First-principles data

Crystal & Symmetry & Case & Functional & Remark & Result \\
\hline
hexagonal Se$_{2}$TaZr & P$\bar{6}$m2 & - & SevenNet-0 (machine-learned potential) & - & energy of formation -0.5 eV/atom \\
hexagonal InO$_{3}$Sc & P6$_{3}$/mmc & same cell size and shape as ScGaO$_{3}$ & r2SCAN & - & mean electron mass 0.41 m_e \\
L10 PtPd & P4/mmm & - & WC & - & density of states within about 0.2 eV of the Fermi level 1.801 states/eV per atom; mean Fermi velocity 3.413 10⁵ m/s \\
tetragonal ordered NaTa$_{0.5}$Nb$_{0.5}$O$_{3}$ & P4/mmm & uniaxial [110] strain of +1.2% & LDA & - & lattice constant a 3.925 Å; lattice constant c 7.824 Å; density 5.729 g/cm³; mean distance to the nearest neighbour 2.117 Å; shortest distance from O to its first shell of neighbours 1.955 Å; longest distance from O to its first shell of neighbours 1.963 Å \\
In6GaAlN8 & Pm & - & PBE & - & shortest distance from Al to its first shell of neighbours 1.886 Å; longest distance from Al to its first shell of neighbours 2.050 Å \\
tetragonal PdPtTi$_{6}$ & P4/mmm & - & PBEsol & doubtful: it includes the strain energy of another functional's geometry & energy of formation -0.4 eV/atom \\
hexagonal AsFMgZn & P$\bar{6}$m2 & - & PBE+D3 & - & lowest optical phonon at the zone centre (negative if imaginary) -88.24 cm⁻¹ \\
zincblende GaN & F$\bar{4}$3m & +1.2% (110) biaxial strain & Tersoff (force field) & - & lowest optical phonon at the zone centre (negative if imaginary) 766.2 cm⁻¹ \\
HfTiSi2 & P21/m & -2.4% uniaxial strain along [100] & WC & - & density of states within about 0.2 eV of the Fermi level 0.271 states/eV per atom \\
Cu$_{9}$CeMg$_{2}$ & #194 & -3% biaxial strain in (11$\bar{2}$0), no Poisson relaxation & LDA & - & density of states within about 0.4 eV of the Fermi level 0.799 states/eV per atom; energy relative to the unstrained cell 24.74 meV/atom; mean in-plane stress, positive in tension -10.53 GPa \\
monoclinic Pd$_{2}$PtSi$_{4}$W & Pm & - & PBE & - & mean distance from the W site to its 6 nearest neighbours 2.522 Å \\
orthorhombic HfO$_{6}$Pb$_{2}$Sn & Pmm2 & same cell size and shape as Pb$_{2}$TiSnO$_{6}$ & PBE & - & theoretical smallest direct gap 2.566 eV \\
tetragonal AuCoGe$_{2}$La & I$\bar{4}$m2 & - & PET-OMat-S (machine-learned potential) & - & energy of formation -0.5 eV/atom \\
orthorhombic Nb$_{2}$Pd$_{3}$Se$_{8}$ & Pbam & -3.6% (010) biaxial strain, out-of-plane dimension fixed & PBE & doubtful: the gap is so narrow that the bands may be inverted & mean electron mass 0.40 m_e \\
monoclinic AlBP$_{2}$ & C2/m & - & SCAN & - & density of states within about 0.2 eV of the Fermi level 0.239 states/eV per atom \\
monoclinic NaNiS$_{2}$ & C2/c & - & PBE & - & theoretical band gap 0.0 eV \\